Simulation summary

Within PBE+D3(BJ), a neutral Cu vacancy (site 1 of 2) in Cu3BiSe2O8Cl in Pmmn (30-atom cell) (remark: doubtful: the moment doesn't fit the electron count, so bands are partly filled on this k-mesh) is found to have a M_tot per cell of 1.644 μ_B and a largest local spin magnetic moment μ_spin of 0.391 μ_B.

Within PBEsol0, a neutral Cd-on-Te antisite in PbCdTe2 in R-3m (28-atom cell) is found to have a M_tot per cell of 0.000 μ_B and a largest local spin magnetic moment μ_spin of 0.000 μ_B.

Within LDA+U, a substitutional vanadium impurity at the Hf site in hafnium germanate (HfGeO₄) in C2/c, No. 15 (1 out of 4) (remark: doubtful) is found to have a M_tot per cell of 1 μ_B.

A neutral vacancy on the Ga sublattice (V_Ga) (site 2 of 2) in CaGa₄O₇ (calcium gallium oxide) in C2/c, No. 15 (supercell of 24 atoms) was studied in r²SCAN, where its M_tot per cell equals 3 μ_B and its largest local spin magnetic moment μ_spin equals 0.740 μ_B.

Within GGA-PBEsol, a substitutional O impurity at the F site (O_F) in cubic strontium fluoride in Fm3̄m, No. 225 (1 out of 16) is found to have a M_tot per cell of 1 μ_B and a largest local spin magnetic moment μ_spin of 0.841 μ_B.

Within GGA-PBEsol, Te substituting for Se in NaCrSe2 in R-3m (1 in 14) is found to have a M_tot per cell of 21 μ_B and a largest local spin magnetic moment μ_spin of 2.829 μ_B.

A substitutional Sn impurity at the P site (Sn_P) (site 1 of 4) in Al₇P₄As₃ in R3m, No. 160 (Sn doping level: 25%) was studied in GGA-PBE (remark: doubtful), where its M_tot per cell equals 0.306 μ_B and its largest local spin magnetic moment μ_spin equals 0.107 μ_B.

A neutral Si-on-Cr antisite defect (Si_Cr) in a sheet of chromium silicon telluride (CrSiTe₃) (supercell of 30 atoms) was studied in GGA-PBE (remark: doubtful: the moment doesn't fit the electron count, so bands are partly filled on this k-mesh), where its M_tot per cell equals 14.49 μ_B and its largest local spin magnetic moment μ_spin equals 3.168 μ_B.

Within GGA-PBE, a neutral vacancy on the O sublattice (V_O) (next to 5 Mg and 1 Mn) in Mg₃MnO₄ (magnesium manganese oxide) in C2/m, No. 12 (supercell of 32 atoms) is found to have a M_tot per cell of 0.000 μ_B and a largest local spin magnetic moment μ_spin of 4.369 μ_B.

A substitutional Li impurity at the Mg site (Li_Mg) in Mg₂ZnO₃ (magnesium zinc oxide) in I4/mmm, No. 139 (25% Li-doped, under +1.6% (001) epitaxial strain) was studied in r²SCAN, where its M_tot per cell equals 1 μ_B and its largest local spin magnetic moment μ_spin equals 0.207 μ_B.

Within GGA-PBE, In substituting for Pb (site 2 of 2) in Pb4CdSnTe6 in P-3m1 (1 in 12) (remark: doubtful: the moment doesn't fit the electron count, so bands are partly filled on this k-mesh) is found to have a M_tot per cell of 0.537 μ_B and a largest local spin magnetic moment μ_spin of 0.082 μ_B.

Cd substituting for Ga (site 3 of 4) in Ga4Te3Se in P3m1 (6.25% Cd) was studied in r2SCAN+D3(BJ) (remark: doubtful: the moment doesn't fit the electron count, so bands are partly filled on this k-mesh), where its M_tot per cell equals 0.556 μ_B and its largest local spin magnetic moment μ_spin equals 0.036 μ_B.

A neutral As-on-Tl antisite defect (As_Tl) in TlSr₂AsI₂ in P6̄m2, No. 187 (+0.75% biaxial strain in the (0001) plane of the ordered structure, 24-atom supercell) was studied in GGA-PBE (remark: doubtful: the moment doesn't fit the electron count, so bands are partly filled on this k-mesh), where its M_tot per cell equals 2.223 μ_B and its largest local spin magnetic moment μ_spin equals 0.923 μ_B.

A substitutional N impurity at the O site (N_O) in anti-CdCl2-type cesium monoxide (N doping level: 14.3%) was studied in GGA-PBEsol, where its M_tot per cell equals 1 μ_B and its largest local spin magnetic moment μ_spin equals 0.591 μ_B.

Within AM05, a substitutional Cd impurity at the Ga site (Cd_Ga) (4-fold site) in GaAlO₃ (gallium aluminum oxide) in Cm, No. 8 (1 out of 6) is found to have a M_tot per cell of 1 μ_B and a largest local spin magnetic moment μ_spin of 0.186 μ_B.

N substituting for O (next to 1 Ge, 1 Si and 1 Ti) in SnGeTiSiO8 in Imm2 (1 in 24) was studied in r²SCAN, where its M_tot per cell equals 1 μ_B and its largest local spin magnetic moment μ_spin equals 0.640 μ_B.

Within GGA-PBE, a neutral H interstitial in Li2TaNbO6 in R3 (40-atom cell) (remark: doubtful) is found to have a M_tot per cell of 0.323 μ_B and a largest local spin magnetic moment μ_spin of 0.099 μ_B.

A substitutional P impurity at the Se site (P_Se) in LaLi₃CSe in Cm, No. 8 (1 out of 4) was studied in HSE (remark: doubtful), where its M_tot per cell equals 0.252 μ_B and its largest local spin magnetic moment μ_spin equals 0.079 μ_B.

Within GGA-PBE, neutral interstitial Si (Siᵢ) in ordered Ge₀.₀₆₂₅Si₀.₉₃₇₅ in P3m1, No. 156 (supercell of 48 atoms) (remark: doubtful) is found to have a M_tot per cell of 0.228 μ_B and a largest local spin magnetic moment μ_spin of 0.063 μ_B.

A neutral P vacancy in zinc-blende GaP in F-43m (32-atom cell) was studied in PBE+D3 (remark: doubtful), where its M_tot per cell equals 0.000 μ_B and its largest local spin magnetic moment μ_spin equals 0.000 μ_B.

Within GGA-PBEsol, a neutral S vacancy in Co3Sn2S2 in R-3m (28-atom cell) (remark: doubtful) is found to have a M_tot per cell of 3.999 μ_B.

Within GGA-PBE, a substitutional Al impurity at the Sn site (Al_Sn) (site 1 of 2) in SnGeSiN₄ in Pm, No. 6 (1 out of 4) (remark: doubtful: the moment doesn't fit the electron count, so bands are partly filled on this k-mesh) is found to have a M_tot per cell of 0.694 μ_B and a largest local spin magnetic moment μ_spin of 0.130 μ_B.

Within WC, In substituting for Ge in GeCS4 in I-4 (1 in 5) (remark: doubtful: the moment doesn't fit the electron count, so bands are partly filled on this k-mesh) is found to have a M_tot per cell of 0.623 μ_B and a largest local spin magnetic moment μ_spin of 0.047 μ_B.

Within GGA-PBE, a neutral vacancy on the Ge sublattice (V_Ge) (site 4 of 9) in ordered Ge₀.₉Si₀.₁ in Cm, No. 8 (supercell of 30 atoms) (remark: doubtful) is found to have a M_tot per cell of 0.222 μ_B and a largest local spin magnetic moment μ_spin of 0.018 μ_B.

Within GGA-PBEsol, a substitutional C impurity at the N site (C_N) (next to 4 Sc and 2 Y) in YSc₂N₃ (yttrium scandium nitride) in Cmcm, No. 63 (C doping level: 8.33%) (remark: doubtful) is found to have a M_tot per cell of 0.106 μ_B and a largest local spin magnetic moment μ_spin of 0.055 μ_B.

Within r²SCAN, a neutral vacancy on the Ga sublattice (V_Ga) in NaGaSe₂ (sodium gallium selenide) in I4/mcm, No. 140 (supercell of 32 atoms) is found to have a M_tot per cell of 2.945 μ_B and a largest local spin magnetic moment μ_spin of 0.398 μ_B.

A substitutional Br impurity at the Se site (Br_Se) (site 2 of 3) in a sheet of W₃Se₅S (1 out of 20) was studied in HSE, where its M_tot per cell equals 1 μ_B and its largest local spin magnetic moment μ_spin equals 0.132 μ_B.

A neutral vacancy on the Ge sublattice (V_Ge) (site 12 of 15) in ordered Si₀.₀₆₂₅Ge₀.₉₃₇₅ in P3m1, No. 156 (supercell of 48 atoms) was studied in GGA-PBEsol (remark: doubtful), where its M_tot per cell equals 0.497 μ_B and its largest local spin magnetic moment μ_spin equals 0.041 μ_B.

Mn substituting for Sn in SnGe7 in I-42m (1 in 4) was studied in LDA (remark: doubtful: the moment doesn't fit the electron count, so bands are partly filled on this k-mesh), where its M_tot per cell equals 3.144 μ_B and its largest local spin magnetic moment μ_spin equals 3.644 μ_B.

Within GGA-PBEsol, a substitutional Ga impurity at the Si site (Ga_Si) (site 3 of 4) in silicon dioxide (SiO₂) in C2, No. 5 (Ga doping level: 12.5%) is found to have a M_tot per cell of 1 μ_B and a largest local spin magnetic moment μ_spin of 0.154 μ_B.

A neutral vacancy on the O sublattice (V_O) (next to 2 Ti) in tetragonal barium titanium oxide (supercell of 30 atoms) was studied in GGA-PBE (remark: doubtful: the moment doesn't fit the electron count, so bands are partly filled on this k-mesh), where its M_tot per cell equals 1.454 μ_B and its largest local spin magnetic moment μ_spin equals 0.273 μ_B.

Al substituting for Si in GeSiN2O in Cm (16.7% Al) was studied in PBE+D3(BJ), where its M_tot per cell equals 0.993 μ_B and its largest local spin magnetic moment μ_spin equals 0.160 μ_B.